First-principles data

compound; symmetry; method; average bond length from Si to its 3 closest atoms [Å]
Ba2SiGe3; Imm2; PBEsol; 2.529